DFT results

Compound & System & Theory & Remark & Result \\
\hline
gaseous CH3OH & 10 Pa in 100 Pa of N2 & unimolecular rate theory on ωB97M(2)//PBE0-D3(BJ) & the same calculation in ωB97M-V missed its lab check on main-group rates & upper bound on the total one-step unimolecular decomposition rate constant, as log10(k/s⁻¹), at 100 °C -38.7; upper bound on the total one-step unimolecular decomposition rate constant, as log10(k/s⁻¹), at 200 °C -27.5; upper bound on the total one-step unimolecular decomposition rate constant, as log10(k/s⁻¹), at 300 °C -20.3; upper bound on the total one-step unimolecular decomposition rate constant, as log10(k/s⁻¹), at 400 °C -15.2 \\
MoONCl* → MoOCl* + N* on the Mo/N-terminated β-Mo₂N(001) surface & - & harmonic transition-state theory on rev-vdW-DF2 & this method missed its lab check on barriers & log10(kf/s⁻¹) at 200 °C -0.4; log10(kf/s⁻¹) at 300 °C 1.9; log10(kf/s⁻¹) at 400 °C 3.6; lg(k_rev/s⁻¹) at 300 °C, site-normalised, unit coverages -0.7 \\
clean hexagonal La₂O₃(0001) surface & reaction La(OCH3)2* + CH3OH(g) → La(OCH3)3* + H* (on O) at a top La atom (originally bonded to 6 O), 1.20 nm² cell & ωB97M-V//r²SCAN+rVV10 & not checked against measurements & reaction energy of the ligand's uptake -1.53 eV \\
monoclinic HfO₂(-111) ALD starting surface with 2.3 terminal hydroxyls and 2.3 bridging hydroxyls (OH) per nm² & reaction O-Hf(C5H5)(NMe2)2* + H2O → O-Hf(C5H5)(NMe2)(OH)* + HNMe2 (co-reactant's ligand exchange; following O-H* + HfCp(NMe2)3 → O-Hf(C5H5)(NMe2)2* + HNMe2; the grafted Hf is bonded to two O of the surface), 1.31 nm² cell & HSE06-D3(BJ)//r²SCAN+rVV10 & not checked against measurements & adsorption energy before reaction, E(adsorbed) − E(separated) -1.25 eV; energy change on going from the separated reactants to the separated products -1.03 eV; reaction energy excluding product desorption (separated reactants to adsorbed products) 0.02 eV \\